First-principles data

| compound | symmetry | system | theory | remark | result |
|---|---|---|---|---|---|
| HfSnPtSe6 | P3m1 | on the lattice of TiSnPtSe6 | r²SCAN+D3(BJ) | - | mean nearest-neighbor separation 2.611 Å; average Hf-site bond length (6 nearest neighbors) 2.652 Å |
| triclinic Cu3Na3As2Se2S6 | #1 | using the Na3Cu3P2Se2S6 cell parameters | DFT (PBEsol) | - | mean nearest-neighbor separation 2.312 Å; average As-site bond length (4 nearest neighbors) 2.243 Å |
| trigonal YbCl2 | #164 | - | HSE06+D3 | doubtful: two programs disagree under rVV10 | mean nearest-neighbor separation 2.710 Å; lattice constant c 5.830 Å; average Cl-site bond length (3 nearest neighbors) 2.710 Å |
| rhombohedral SrB2S4 | #148 | under biaxial strain of +3% in the (0001) plane, other dimensions fixed | hybrid DFT (HSE06) | - | mean nearest-neighbor separation 1.995 Å; shortest center-to-vertex distance in the B coordination polyhedron 1.796 Å; maximum first-shell bond length around boron 1.816 Å |
| RhPtCuAl3 | Pmm2 | on the lattice of NiPtCuAl3 | DFT (r2SCAN) | - | mean nearest-neighbor separation 2.460 Å; average Rh-site bond length (10 nearest neighbors) 2.748 Å |
| orthorhombic GaInSSe | #31 | under biaxial strain of +2% in the (001) plane, other dimensions fixed | DFT (r2SCAN) | - | mean nearest-neighbor separation 2.450 Å; shortest center-to-vertex distance in the S coordination polyhedron 2.404 Å; maximum first-shell bond length around sulfur 2.547 Å |
| monoclinic TiS3 | #11 | sheared by +5.4% between the [100] and [010] axes | HSE06+D3 | - | mean nearest-neighbor separation 2.226 Å; shortest center-to-vertex distance in the Ti coordination polyhedron 2.438 Å; maximum first-shell bond length around titanium 2.633 Å |
| tetragonal RuTi2Si2 | #127 | -2.4% uniaxial deformation along [100], cell otherwise fixed | DFT (r2SCAN) | - | mean nearest-neighbor separation 2.429 Å; shortest center-to-vertex distance in the Ti coordination polyhedron 2.546 Å; maximum first-shell bond length around titanium 3.206 Å |
| tetragonal Y3Si2C2 | #139 | using the U3Si2C2 cell parameters | DFT (PBEsol) | - | mean nearest-neighbor separation 2.059 Å; first-shell ⟨d⟩ at the Y site 2.770 Å |
| orthorhombic C8O4S2 | #58 | using the C8O4Se2 cell parameters | r²SCAN+D3(BJ) | - | mean nearest-neighbor separation 1.324 Å; average S-site bond length (2 nearest neighbors) 1.728 Å |
| rhombohedral Sn2Te3 | #166 | under biaxial strain of +3.6% in the (0001) plane, other dimensions fixed | r²SCAN+rVV10 | - | mean nearest-neighbor separation 3.037 Å; shortest center-to-vertex distance in the Sn coordination polyhedron 3.002 Å; maximum first-shell bond length around tin 3.179 Å |
| tetragonal PtNiRu4Ta2 | #123 | using the Ta2Ru4CoNi cell parameters | DFT (r2SCAN) | - | mean nearest-neighbor separation 2.655 Å; average Pt-site bond length (12 nearest neighbors) 2.714 Å |
| orthorhombic PbSi5 | #42 | -3% uniaxial deformation along [100], cell otherwise fixed | DFT (r2SCAN) | - | mean nearest-neighbor separation 2.379 Å; shortest center-to-vertex distance in the Si coordination polyhedron 2.322 Å; maximum first-shell bond length around silicon 2.593 Å |
| tetragonal RhZr8 | #139 | using the Nb8Rh cell parameters | DFT (r2SCAN) | - | mean nearest-neighbor separation 2.786 Å; average Zr-site bond length (14 nearest neighbors) 3.024 Å |
| cubic Rh | #225 | +2% uniaxial deformation along [110], cell otherwise fixed | DFT (r2SCAN) | - | mean nearest-neighbor separation 2.687 Å; shortest center-to-vertex distance in the Rh coordination polyhedron 2.687 Å; maximum first-shell bond length around rhodium 2.740 Å |
| In5SnSb2AsTe | P1 | +3% biaxial strain in the (001) plane, other dimensions held | DFT (r2SCAN) | - | mean nearest-neighbor separation 2.803 Å; shortest center-to-vertex distance in the Sb coordination polyhedron 2.882 Å; maximum first-shell bond length around antimony 2.932 Å |